DFT results

La₆FeCoSn₂ (space group I4mm)
functional: r2SCAN
volume: 29 Å³ per atom

Cs₄SmTb₃Se₈ (space group R3̄m)
functional: r²SCAN+rVV10
volume: 32 Å³ per atom

Hf₂Co₃CuAl₂ (space group P3m1)
functional: r2SCAN
volume: 15 Å³ per atom

Fr₂AgCmCl₆ (space group Fm3̄m)
functional: r²SCAN+rVV10
volume: 31 Å³ per atom

NaCeNiSe3 (space group P21/m)
functional: r²SCAN+rVV10
volume: 25 Å³ per atom

Sc₂OsZn (space group P4/mmm)
functional: r2SCAN
volume: 18 Å³ per atom

SrPdSb (space group I4₁md)
functional: r²SCAN+rVV10
volume: 27 Å³ per atom

PbNiIO₆ (space group P312)
functional: r2SCAN
volume: 14 Å³ per atom